First-principles data

When the (100) facet of tetragonal ScSrSb (P4/nmm) (thickness t = 6.8 Å) is calculated with MGGAC, the EA is 3.43 eV.
When the (010) facet of monoclinic Ca6S5 (C2/m) (thickness t = 17.9 Å) is calculated with HSE, the EA is 2.12 eV.
We ran HSEsol on sulfur-site phosphorus (next to 1 Cr and 2 In) in a sheet of CrInS3 (1/12 substitution) (remark: doubtful) and found that its EA is 6.22 eV.
We ran r²SCAN on the (010) facet of monoclinic Sc4N2Se3 (C2/m) (thickness t = 5.5 Å) and found that its EA is 3.60 eV.
When the (010) facet of monoclinic Si (P21/m) (H-terminated 7.7 Å slab) is calculated with GGA-PBEsol, the EA is 3.17 eV.
We ran DFT-LDA on the (001) facet of monoclinic SnGa2CdO6 (C2/c) (thickness t = 5.5 Å) and found that its EA is 5.20 eV.
When the (010) facet of orthorhombic ordered Mg0.5Zn0.5S (Pmc21) (thickness t = 13.5 Å) is calculated with GGA-PBEsol, the EA is 3.48 eV.
When the (110) facet of tetragonal GaNaO2 (I-42d) (thickness t = 5.5 Å) is calculated with HSE, the EA is 2.54 eV.
We ran HSE12s on the (010) facet of monoclinic Nb2CaO6 (C2/m) (thickness t = 7.6 Å) and found that its EA is 2.43 eV.
When the (100) facet of orthorhombic AgSbS (Pnma) (thickness t = 6.2 Å) is calculated with GGA-PBEsol, the EA is 4.41 eV.
When a sheet of ZnTe (R-3m) (1 layer) is calculated with rVV10, the EA is 4.49 eV. As measured, ZnTe (F-43m) has an electron affinity of 3.5 eV (approximate value).
When a neutral vacancy on the polonium sublattice in a sheet of RhPoBr (supercell of 36 atoms) is calculated with LAK (remark: doubtful), the EA is 3.93 eV.
When the (100) facet of TlSe-type In0.5Ga0.5Te (thickness t = 12.4 Å) is calculated with DFT-LDA, the EA is 5.00 eV.
When a nanosheet of monoclinic SnH2F2 (P21) (1-layer) is calculated with DFT-LDA, the EA is 2.18 eV.
When the (010) surface of SrWO4 (P2/c) (11.6 Å film) is calculated with HISS, the EA is 2.56 eV.
When a nanosheet of trigonal InGeS3 (P-31m) (2L) is calculated with r2SCAN+D3(BJ), the EA is 4.62 eV.
When the (010) facet of monoclinic ZnHg2Cd2S5 (Cm) (thickness t = 4.1 Å) is calculated with HSE12s, the EA is 3.71 eV.
We ran TASK on the (100) facet of tetragonal GaAgMg2S4 (I-42m) (thickness t = 11.4 Å) and found that its EA is 3.77 eV.
When the (10-11) facet of rhombohedral ScYO3 (R-3) (thickness t = 4.5 Å) is calculated with HSE, the EA is 1.08 eV.
When a (001) slab of ordered Mg0.2Cd0.8O (approximately 9 Å thick, with Ca on the outermost Cd sites) is calculated with GGA-PBEsol, the EA is 2.35 eV.
We ran GGA-PBEsol on the (11-20) facet of rhombohedral AlGaSe3 (R3c) (thickness t = 12.9 Å) (remark: doubtful: the cells may differ in a second way, such as a distortion that only some of them made, so their differences needn't come from the stated change) and found that its EA is 5.04 eV.
When the (110) facet of orthorhombic ordered InTe0.5S0.5 (Pmn21) (thickness t = 12.5 Å) is calculated with r²SCAN, the EA is 3.76 eV.
We ran HSE on selenium-site phosphorus (site 3 of 4) in a sheet of PtVSe4 (12.5% P doping) and found that its EA is 4.65 eV.
When the (001) facet of orthorhombic BaTeS3 (Pnma) (thickness t = 22.0 Å) is calculated with SG4, the EA is 2.83 eV.